| Compound | System | Theory | Remark | Result |
|---|---|---|---|---|
| amorphous InGaZnO₄ cooled from the melt at 3 K/ps | Zn atom (bonded to 4 O; 2.54 Å from the defect) at an O vacancy (charge +2; the missing O was bonded to 1 In, 1 Ga and 2 Zn; nearest metals Ga at 1.9 Å, In at 2.1 Å, Zn at 2.5 Å, Zn at 2.5 Å and In at 3.7 Å) | DFT (r2SCAN) | such values missed their lab check; a learned potential made the glass | ⁶⁷Zn C_Q 42.4 MHz; asymmetry η_Q of the quadrupole coupling tensor 0.52 |
| amorphous phase of In-Ga-Zn-O with 1:1:4 cation stoichiometry | Zn atom (bonded to 4 O at 1.92 to 2.05 Å), undefected host, quenched structure no. 2 | r²SCAN with semicore states | such values missed their lab check; a learned potential made the glass | ⁶⁷Zn C_Q -19.9 MHz |
| amorphous phase of In-Ga-Zn-O with 5:1:6 cation stoichiometry | Zn atom (bonded to 5 O; 3.06 Å from the defect) at interstitial H (charge -1; as a hydroxyl; nearest metals In at 2.2 Å, Zn at 2.4 Å, Zn at 2.5 Å, In at 2.5 Å and In at 2.9 Å) | LAK on r²SCAN geometries | such values missed their lab check; a learned potential made the glass; metals trap two of the electrons, and in HSE06 such forms are almost never as stable as charge +1; includes a lasting rearrangement of the glass | ⁶⁷Zn C_Q 12.8 MHz |
| amorphous phase of In-Ga-Zn-O with 2:1:2 cation stoichiometry | Zn atom (bonded to 3 O; to 4 O without the defect; 2.58 Å from the defect) at an O vacancy (charge 0; the missing O was bonded to 2 In and 2 Zn; nearest metals In at 2.0 Å, In at 2.2 Å, Zn at 2.6 Å, Zn at 3.1 Å and In at 3.7 Å) | LAK on r²SCAN geometries | such values missed their lab check; a learned potential made the glass; it may ionize in a larger cell; the sign means little, as η is near 1 | ⁶⁷Zn C_Q 44.6 MHz |
| amorphous phase of In-Ga-Zn-O with 1:1:2 cation stoichiometry | Zn atom (bonded to 4 O at 1.87 to 2.15 Å), undefected host, quenched structure no. 2 | DFT (r2SCAN) | such values missed their lab check; a learned potential made the glass | ⁶⁷Zn C_Q -29.2 MHz; asymmetry η_Q of the quadrupole coupling tensor 0.81 |
| amorphous phase of In-Ga-Zn-O with 1:3:6 cation stoichiometry | Zn atom (neighbours O at 1.95, 2.03, 2.09, 2.09 and 2.21 Å; nearest metal Zn at 2.67 Å; 2.82 Å from the defect) at interstitial H (charge +1; as a hydroxyl; nearest metals Zn at 2.4 Å, Zn at 2.5 Å, Zn at 2.6 Å, Zn at 2.8 Å and Zn at 2.9 Å) | HSE06 on r²SCAN geometries | such values missed their lab check; a learned potential made the glass; includes a lasting rearrangement of the glass | ⁶⁷Zn C_Q 2.8 MHz; asymmetry η_Q of the quadrupole coupling tensor 0.50 |
| amorphous phase of In-Ga-Zn-O with 4:1:1 cation stoichiometry | Zn atom (with a share of the trapped electrons; neighbours O at 1.97, 1.98 and 2.47 Å; nearest metal In at 2.53 Å; 2.32 Å from the defect) at interstitial H (charge -1; as a hydroxyl; nearest metals Zn at 2.3 Å, In at 2.5 Å, In at 2.6 Å, In at 2.6 Å and In at 2.8 Å) | HSE06 on r²SCAN geometries | such values missed their lab check; a learned potential made the glass; it may ionize in a larger cell; metals trap two of the electrons, and in HSE06 such forms are almost never as stable as charge +1 | ⁶⁷Zn C_Q 38.3 MHz; asymmetry η_Q of the quadrupole coupling tensor 0.57 |
| a-In-Zn-O (cation ratio In:Zn = 1:2) | Zn atom (bonded to 4 O at 1.90 to 2.10 Å), undefected host, quenched structure no. 2 | LAK on r²SCAN geometries | such values missed their lab check; a learned potential made the glass | ⁶⁷Zn C_Q -18.0 MHz |
| amorphous In-Ga-Zn oxide (In:Ga:Zn = 1:3:2) | Zn atom (bonded to 4 O at 1.95 to 2.15 Å), defect-free, quenched sample 7 | HSE06 on r²SCAN geometries | such values missed their lab check; a learned potential made the glass | ⁶⁷Zn C_Q 22.0 MHz |
| a-In-Zn-O (cation ratio In:Zn = 2:1) | Zn atom (bonded to 4 O at 1.95 to 2.00 Å), undefected host, quenched structure no. 2 | r²SCAN with semicore states | such values missed their lab check; a learned potential made the glass | ⁶⁷Zn C_Q -18.6 MHz |
| amorphous Ga-Zn oxide (Ga:Zn = 1:5) | Zn atom (bonded to 4 O; 3.01 Å from the defect) at interstitial H (charge +1; as a hydroxyl; nearest metals Zn at 2.3 Å, Zn at 2.4 Å, Zn at 2.5 Å, Zn at 2.7 Å and Zn at 3.0 Å) | DFT (r2SCAN) | such values missed their lab check; a learned potential made the glass | ⁶⁷Zn C_Q 22.9 MHz; asymmetry η_Q of the quadrupole coupling tensor 0.58 |
| amorphous phase of In-Ga-Zn-O with 5:1:3 cation stoichiometry | Zn atom (bonded to 4 O and 1 H; to 4 O without the defect; 1.94 Å from the defect) at interstitial H (charge -1; as H on metal; nearest metals Zn at 1.7 Å, Zn at 1.8 Å, Zn at 1.9 Å, In at 3.3 Å and In at 3.3 Å) | LAK on r²SCAN geometries | such values missed their lab check; a learned potential made the glass; usually not the lowest form at this charge | ⁶⁷Zn C_Q 12.7 MHz |
| amorphous phase of In-Ga-Zn-O with 2:2:1 cation stoichiometry | Zn atom (bonded to 3 O; 3.44 Å from the defect) at interstitial H (charge -1; as H on metal; nearest metals In at 1.8 Å, In at 2.1 Å, Ga at 3.3 Å, Zn at 3.4 Å and In at 3.6 Å) | DFT (r2SCAN) | such values missed their lab check; a learned potential made the glass; usually not the lowest form at this charge | ⁶⁷Zn C_Q 38.3 MHz; asymmetry η_Q of the quadrupole coupling tensor 0.74 |
| a-In-Zn-O (cation ratio In:Zn = 1:5) | Zn atom (bonded to 4 O; 4.00 Å from the defect) at an O vacancy (charge 0; the missing O was bonded to 4 Zn; nearest metals Zn at 1.7 Å, Zn at 1.9 Å, Zn at 2.1 Å, Zn at 2.8 Å and Zn at 2.9 Å) | DFT (r2SCAN) | such values missed their lab check; a learned potential made the glass; it may ionize in a larger cell | ⁶⁷Zn C_Q 15.2 MHz; asymmetry η_Q of the quadrupole coupling tensor 0.84 |
| amorphous phase of In-Ga-Zn-O with 3:1:2 cation stoichiometry | Zn atom (bonded to 4 O; 3.05 Å from the defect) at an O vacancy holding one H (charge -1; as H on metal; the missing O was bonded to 2 In and 2 Zn; nearest metals In at 1.3 Å, In at 1.7 Å, In at 2.8 Å, Zn at 3.8 Å and Ga at 3.8 Å) | HSE06 on r²SCAN geometries | such values missed their lab check; a learned potential made the glass; metals trap two of the electrons, and in HSE06 such forms are almost never as stable as charge +1 | ⁶⁷Zn C_Q 16.2 MHz |
| amorphous phase of In-Ga-Zn-O with 2:1:3 cation stoichiometry | Zn atom (bonded to 4 O; 2.44 Å from the defect) at an O vacancy holding one H (charge +1; as H on metal; the missing O was bonded to 2 In and 2 Zn; nearest metals In at 1.9 Å, Zn at 1.9 Å, In at 2.4 Å, Zn at 2.4 Å and Zn at 3.7 Å) | DFT (r2SCAN) | such values missed their lab check; a learned potential made the glass | ⁶⁷Zn C_Q 19.4 MHz; asymmetry η_Q of the quadrupole coupling tensor 0.53 |
| amorphous phase of In-Ga-Zn-O with 1:2:1 cation stoichiometry | Zn atom (bonded to 4 O; 3.43 Å from the defect) at interstitial H (charge +1; as a hydroxyl; nearest metals Ga at 2.5 Å, Ga at 2.5 Å, In at 2.6 Å, Ga at 2.9 Å and Ga at 3.3 Å) | HSE06 on r²SCAN geometries | such values missed their lab check; a learned potential made the glass | ⁶⁷Zn C_Q 20.1 MHz |
| amorphous phase of In-Ga-Zn-O with 2:1:1 cation stoichiometry | Zn atom (bonded to 4 O; 2.72 Å from the defect) at an O vacancy holding one H (charge -1; as H on metal; the missing O was bonded to 2 In and 1 Ga; nearest metals In at 1.9 Å, Ga at 2.1 Å, In at 2.3 Å, Zn at 2.7 Å and Zn at 3.2 Å) | HSE06 on r²SCAN geometries | such values missed their lab check; a learned potential made the glass; it may ionize in a larger cell; metals trap two of the electrons, and in HSE06 such forms are almost never as stable as charge +1 | ⁶⁷Zn C_Q -24.5 MHz |
| a-In-Zn-O (cation ratio In:Zn = 1:3) | Zn atom (bonded to 5 O; 3.78 Å from the defect) at interstitial H (charge -1; as a hydroxyl; nearest metals Zn at 2.2 Å, Zn at 2.3 Å, Zn at 2.4 Å, Zn at 2.6 Å and In at 2.8 Å) | LAK on r²SCAN geometries | such values missed their lab check; a learned potential made the glass; it may ionize in a larger cell; metals trap two of the electrons, and in HSE06 such forms are almost never as stable as charge +1 | ⁶⁷Zn C_Q 25.6 MHz |
| amorphous In-Ga-Zn oxide (In:Ga:Zn = 1:4:1) | Zn atom (bonded to 6 O; to 4 O without the defect; 3.45 Å from the defect) at an O vacancy (charge 0; the missing O was bonded to 1 In and 2 Ga; nearest metals In at 1.1 Å, Ga at 1.5 Å, Ga at 3.2 Å, Ga at 3.3 Å and Ga at 3.4 Å) | HSE06 on r²SCAN geometries | such values missed their lab check; a learned potential made the glass; includes a lasting rearrangement of the glass | ⁶⁷Zn C_Q 18.8 MHz |
| a-In-Zn-O (cation ratio In:Zn = 1:1) | Zn atom (bonded to 4 O; 2.49 Å from the defect) at interstitial H (charge +1; as a hydroxyl; nearest metals Zn at 2.5 Å, Zn at 2.5 Å, In at 2.8 Å, In at 2.9 Å and In at 3.1 Å) | DFT (r2SCAN) | such values missed their lab check; a learned potential made the glass | ⁶⁷Zn C_Q 20.2 MHz; asymmetry η_Q of the quadrupole coupling tensor 0.22 |
| a-Ga-Zn-O (cation ratio Ga:Zn = 1:2) | Zn atom (bonded to 4 O; 3.88 Å from the defect) at interstitial H (charge +1; as a hydroxyl; nearest metals Zn at 2.5 Å, Zn at 2.5 Å, Zn at 2.5 Å, Zn at 2.9 Å and Ga at 2.9 Å) | LAK on r²SCAN geometries | such values missed their lab check; a learned potential made the glass | ⁶⁷Zn C_Q 37.5 MHz |
| amorphous phase of In-Ga-Zn-O with 4:2:3 cation stoichiometry | Zn atom (bonded to 3 O; to 4 O without the defect; 2.50 Å from the defect) at interstitial H (charge -1; as a hydroxyl; nearest metals Ga at 2.3 Å, Zn at 2.5 Å, Zn at 2.5 Å, Zn at 2.5 Å and Ga at 2.6 Å) | DFT (r2SCAN) | such values missed their lab check; a learned potential made the glass; it may ionize in a larger cell; metals trap two of the electrons, and in HSE06 such forms are almost never as stable as charge +1; the sign means little, as η is near 1 | ⁶⁷Zn C_Q -12.8 MHz; asymmetry η_Q of the quadrupole coupling tensor 0.91 |
| amorphous phase of In-Ga-Zn-O with 2:3:1 cation stoichiometry | Zn atom (bonded to 4 O; 3.53 Å from the defect) at an O vacancy holding one H (charge -1; as H on metal; the missing O was bonded to 1 In and 2 Ga; nearest metals Ga at 2.0 Å, In at 2.1 Å, Ga at 2.2 Å, Ga at 2.6 Å and Ga at 3.4 Å) | LAK on r²SCAN geometries | such values missed their lab check; a learned potential made the glass; it may ionize in a larger cell; metals trap two of the electrons, and in HSE06 such forms are almost never as stable as charge +1; the sign means little, as η is near 1 | ⁶⁷Zn C_Q 20.1 MHz |